Within DFT-HSE06, a complex of a lanthanum-on-hafnium substitution and a carbon-on-oxygen substitution in ordered Hf0.5Zr0.5O2 (Pc) (polar orthorhombic phase, Hf and Zr in alternate (001) planes, charge 0, spin 1/2, on the O site with 2 Hf and 2 Zr at a mean 2.19 Å, about C1 symmetry, nucleus: Zr with 7 O at 2.00 to 2.58 Å and 1 C at 2.15 Å, 2.15 Å from the atom with the most spin) (remark: this charge is never the stable one; the isotropic part is numerically unsure by about 3 MHz; the isotropic part lacks core polarization) is found to have a zirconium-91 principal hyperfine coupling (smallest in magnitude) of 6.79 MHz, a ⁹¹Zr principal hyperfine coupling constant of intermediate magnitude of 10.0 MHz and a largest-magnitude principal value of the ⁹¹Zr hyperfine tensor of 11.4 MHz. A complex of hydrogen in an interstitial position and a calcium-on-zirconium substitution in monoclinic zirconium dioxide (charge 0, spin 1/2, about C1 symmetry, nucleus: Zr with 7 O at 2.07 to 2.23 Å, 3.56 Å from the atom with the most spin, mean of 2 alike) was studied in DFT-HSE06 (remark: this charge is never the stable one; the isotropic part is numerically unsure by about 3 MHz; the isotropic part lacks core polarization), where its zirconium-91 principal hyperfine coupling (smallest in magnitude) equals 3.10 MHz, its ⁹¹Zr principal hyperfine coupling constant of intermediate magnitude equals 4.56 MHz and its largest-magnitude principal value of the ⁹¹Zr hyperfine tensor equals 4.86 MHz.